Formula	Symmetry	System	Theory	Remark	Result
eulytite (bismuth orthosilicate)	-	Re at the Si position, on 1 of 6 sublattice sites	DFT-r2SCAN	-	⟨d⟩ from the doped site to its 4 NNs 1.886 Å; change in average atomic volume 2.613 %
CuInTe2	I-42d	Pb substituting for In, 1 in 8	DFT-r2SCAN	-	⟨d⟩ from the doped site to its 4 NNs 3.012 Å; change in average atomic volume 1.303 %
Cu₂HgSiSe₄	Pmn2₁, #31	Bi at the Cu position, on 1 of 8 sublattice sites	DFT-r2SCAN	doubtful: the result may have an error that comes from the set-up or the analysis	⟨d⟩ from the doped site to its 4 NNs 2.888 Å
wurtz-stannite Cu₂HgSiS₄	-	Zr at the Hg position, on 1 of 4 sublattice sites	DFT-HSE06	-	⟨d⟩ from the doped site to its 4 NNs 2.507 Å; change in average atomic volume 0.819 %
Tl₃NbS₄	I4̄3m, #217	Hg at the Tl position, doped with 16.7% mercury	DFT-r2SCAN	-	⟨d⟩ from the doped site to its 4 NNs 2.954 Å; change in average atomic volume -2.924 %
ordered K₀.₅Na₀.₅AlSi	P4mm, #99	Sn at the Al position, on 1 of 16 sublattice sites	DFT-r2SCAN	-	⟨d⟩ from the doped site to its 4 NNs 2.675 Å
ZnSnSb2	I-42d	P substituting for Zn, 1 in 8	DFT-r2SCAN	-	⟨d⟩ from the doped site to its 4 NNs 2.621 Å
In₆AlP₅Sb₂	R3m, #160	S at the P position (site 2 of 5), doped with 5% sulfur	DFT-r2SCAN	doubtful: the k-mesh, or the interpolation on it, may be too coarse	⟨d⟩ from the doped site to its 4 NNs 2.663 Å
In3Al4As7	Cm	O substituting for As (site 1 of 7), 1 in 21	DFT-r2SCAN	doubtful: a label or description may not fit the structure that was computed	⟨d⟩ from the doped site to its 4 NNs 2.289 Å
scheelite-type CaMoO4	I41/a	K substituting for Mo, 1 in 8	DFT-PBEsol	-	⟨d⟩ from the doped site to its 4 NNs 2.524 Å; change in average atomic volume 2.354 %
CuBO2	I-42d	Pb substituting for B, 1 in 10	DFT-r2SCAN	-	⟨d⟩ from the doped site to its 4 NNs 2.247 Å; change in average atomic volume 8.594 %
hexagonal-diamond Ge	P63/mmc	Li substituting for Ge, 2.08% Li	DFT-r2SCAN	doubtful: the k-mesh, or the interpolation on it, may be too coarse	⟨d⟩ from the doped site to its 4 NNs 2.438 Å
Ga₇N₂P₂As₃	P1, #1	O at the N position (site 2 of 2), on 1 of 4 sublattice sites	DFT-r2SCAN	doubtful: the cells may differ in a second way, such as a distortion that only some of them made, so their differences needn't come from the stated change	⟨d⟩ from the doped site to its 4 NNs 2.276 Å
barium gallate	Ama2, #40	Zn at the Ga position, on 1 of 12 sublattice sites	DFT-PBEsol	-	⟨d⟩ from the doped site to its 4 NNs 1.912 Å; change in average atomic volume -0.083 %
Al₈C₃N₄	R3̄m, #166	H at the N position (site 2 of 2), on 1 of 12 sublattice sites	DFT-r2SCAN	doubtful: the result may have an error that comes from the set-up or the analysis	⟨d⟩ from the doped site to its 4 NNs 2.088 Å
AlVO4	F-43m	Pb substituting for Al, 1 in 8	DFT-r2SCAN	-	⟨d⟩ from the doped site to its 4 NNs 2.204 Å; change in average atomic volume -6.726 %
W5Cr3N8	P3m1	C substituting for N (site 1 of 8), 12.5% C	DFT-r2SCAN	doubtful: the cells may differ in a second way, such as a distortion that only some of them made, so their differences needn't come from the stated change	⟨d⟩ from the doped site to its 4 NNs 2.152 Å; change in average atomic volume -1.018 %
MgY₂HfO₆	R3, #146	P at the O position (site 1 of 2), on 1 of 24 sublattice sites	DFT-HSE06	doubtful: the result may have an error that comes from the set-up or the analysis	⟨d⟩ from the doped site to its 4 NNs 2.505 Å
La₂Cu₂O₅	Pbam, #55	Se at the Cu position, on 1 of 8 sublattice sites	DFT-r2SCAN	doubtful: the cell's symmetry or starting geometry may have kept it from a lower structure	⟨d⟩ from the doped site to its 4 NNs 1.985 Å
Ba₂CuO₃	Immm, #71	Bi at the Cu position, doped with 11.1% bismuth	DFT-r2SCAN	doubtful: the cells may differ in a second way, such as a distortion that only some of them made, so their differences needn't come from the stated change	⟨d⟩ from the doped site to its 4 NNs 2.191 Å; change in average atomic volume 2.107 %
Hg2Mo2O7	P2/c	V substituting for Mo, 1 in 8	DFT-r2SCAN	-	⟨d⟩ from the doped site to its 4 NNs 1.769 Å
γ-trititanium pentaoxide	-	Be at the O position (site 1 of 3), on 1 of 20 sublattice sites	DFT-r2SCAN	doubtful: a label or description may not fit the structure that was computed	⟨d⟩ from the doped site to its 4 NNs 1.867 Å
Cd6S4SeTe	P3m1	Ga substituting for Cd (site 5 of 6), 1 in 18	DFT-r2SCAN	doubtful: two programs disagree under PBEsol	⟨d⟩ from the doped site to its 4 NNs 2.359 Å
In₄Ga₃As₄Sb₃	R3m, #160	Te at the As position (next to 4 Ga), doped with 8.33% tellurium	DFT-r2SCAN	doubtful: the k-mesh, or the interpolation on it, may be too coarse	⟨d⟩ from the doped site to its 4 NNs 2.819 Å
CdHg₂Se₃	Cc, #9	Sb at the Cd position, doped with 25% antimony	DFT-r2SCAN	-	⟨d⟩ from the doped site to its 4 NNs 2.765 Å; change in average atomic volume -0.504 %
ScAlTiO5	Cmc21	P substituting for O (site 1 of 5), 1 in 30	DFT-HSE06	-	⟨d⟩ from the doped site to its 4 NNs 2.556 Å; change in average atomic volume 0.585 %
HfO2	P42/nmc	W substituting for Hf, 25% W	DFT-HSE06	doubtful	⟨d⟩ from the doped site to its 4 NNs 2.026 Å
wolframite-type magnesium molybdate	P2/c, #13	Zr at the Mo position, doped with 25% zirconium	DFT-HSE06	doubtful: the cells may be in different spin or electronic states, so their differences needn't come from the stated change	⟨d⟩ from the doped site to its 4 NNs 2.039 Å
skutterudite SrRu₄Sb₁₂	-	In at the Sb position, on 1 of 24 sublattice sites	DFT-r2SCAN	doubtful: a label or description may not fit the structure that was computed	⟨d⟩ from the doped site to its 4 NNs 2.942 Å
Ga6Al2N3As5	P1	O substituting for N (site 2 of 3), 1 in 6	DFT-r2SCAN	doubtful: a label or description may not fit the structure that was computed	⟨d⟩ from the doped site to its 4 NNs 2.255 Å
aluminum(III) oxide	Pbcn, #60	H at the O position (site 1 of 2), on 1 of 24 sublattice sites	DFT-HSE06	doubtful: a label or description may not fit the structure that was computed	⟨d⟩ from the doped site to its 4 NNs 1.970 Å
CdSn₇O₈	P4mm, #99	Au at the Sn position (site 1 of 7), on 1 of 14 sublattice sites	r2SCAN+D3(BJ)	-	⟨d⟩ from the doped site to its 4 NNs 2.544 Å